Computed values

amorphous AlN with one added Sb atom, charge 0, mean over cells' lowest sites by DFT-r2SCAN (remark: this method missed its lab check; a learned potential made the glass; charge or spin leaves the guest in some cells) => NN distance around Sb 2.12 angstrom